Computed values

formula & space group & case & theory & remark & result \\
\hline
ordered Hf0.5Zr0.5O2 & Pc, monoclinic & substitutional strontium on the hafnium site paired with substitutional tungsten on the hafnium site (Sr_Hf–W_Hf), polar orthorhombic phase, Hf and Zr in alternate (001) planes, charge +1, spin 1/2, about C1 symmetry, nucleus: W with 7 O at 1.77 to 2.30 Å, part of the defect, 3.77 Å from the atom with the most spin & r2SCAN on HSE06 geometries & this charge is never the stable one & net spin within the atom's Voronoi cell -0.001 electrons \\
tetragonal SrTiO3 & I4/mcm & vacancy of O next to interstitial H, charge +1, on the O site with 2 Ti at 1.96 Å and 4 Sr at 2.67 to 2.85 Å, atom: O with 2 Ti at 1.85 to 2.02 Å and 4 Sr at 2.71 to 2.85 Å, 3.9 Å from the defect & r2SCAN ΔSCF & such values missed their lab check; the H fills the vacancy & oxygen 1s core-electron binding energy minus its value at the same site in the defect-free lattice 0.34 eV; O 1s binding energy minus its site-averaged value in the defect-free lattice 0.34 eV; initial-state component of the oxygen 1s XPS chemical shift, referenced to the same crystallographic site in the defect-free host 0.33 eV; ΔEB(O 1s) due to final-state effects (vs. the same site in the pristine host) 0.01 eV \\